First-principles data

PBEsol on HSE06 geometries gives a nearest-neighbor Ge_Al–Zr_Al pair in 2H-AlN (charge +1, spin 1/2, about Cs symmetry, nucleus: Al with 4 N at 1.87 to 1.93 Å, 3.0 Å from the atom with the most spin) (remark: this charge is never the stable one; the isotropic part lacks core polarization) an isotropic ²⁷Al hyperfine coupling a of 19.4 MHz and an axial ²⁷Al hyperfine coupling b (A∥ = a + 2b) of 0.21 MHz. PBEsol on HSE06 geometries predicts that a nearest-neighbor Cl_O–Mg_Al pair in alpha-Al2O3 (space group R-3c, No. 167) (charge +1, spin 1/2, about C1 symmetry, nucleus: Al with 5 O at 1.77 to 2.02 Å and 1 Cl at 2.26 Å, 2.02 Å from the atom with the most spin) (remark: this charge is never the stable one; the isotropic part lacks core polarization) has an isotropic ²⁷Al hyperfine coupling a of -8.53 MHz and an axial ²⁷Al hyperfine coupling b (A∥ = a + 2b) of 0.49 MHz. HSE06 gives a nearest-neighbor Al_Zr–Cl_O pair in monoclinic ZrO2 (space group P2_1/c, No. 14) (charge -1, spin 1/2, on the O site with 3 Zr at a mean 2.09 Å, about C1 symmetry, nucleus: Al with 5 O at 1.82 to 2.03 Å and 1 Cl at 2.33 Å, part of the defect, 4.64 Å from the atom with the most spin) (remark: the isotropic part lacks core polarization) an isotropic ²⁷Al hyperfine coupling a of -0.29 MHz and an axial ²⁷Al hyperfine coupling b (A∥ = a + 2b) of 0.08 MHz. HSE06 predicts that a nearest-neighbor Al_Hf–Ta_Hf pair in HfO2 (space group Pca2_1, No. 29) (charge +1, spin 1/2, about C1 symmetry, nucleus: Al with 6 O at 1.91 to 1.99 Å, part of the defect, 1.95 Å from the atom with the most spin) (remark: the electron may be partly the host's own; the isotropic part lacks core polarization) has an isotropic ²⁷Al hyperfine coupling a of -26.5 MHz and an axial ²⁷Al hyperfine coupling b (A∥ = a + 2b) of 0.91 MHz. HSE06 predicts that a nearest-neighbor Al_Si–Si_Hf pair in HfSiO4 (space group I4_1/amd, No. 141) (charge -2, spin 1/2, about C1 symmetry, nucleus: Al with 4 O at 1.72 to 1.75 Å, part of the defect, 3.34 Å from the atom with the most spin) (remark: the isotropic part lacks core polarization) has an isotropic ²⁷Al hyperfine coupling a of 1.57 MHz and an axial ²⁷Al hyperfine coupling b (A∥ = a + 2b) of 0.66 MHz. PBEsol on HSE06 geometries predicts that a nearest-neighbor Al_Sn–N_O pair in cassiterite (SnO2) (charge -1, spin 1/2, about C2v symmetry, nucleus: Al with 5 O at 1.92 to 1.97 Å and 1 N at 2.03 Å, part of the defect, 2.03 Å from the atom with the most spin) (remark: the isotropic part lacks core polarization) has an isotropic ²⁷Al hyperfine coupling a of -21.9 MHz and an axial ²⁷Al hyperfine coupling b (A∥ = a + 2b) of 0.65 MHz.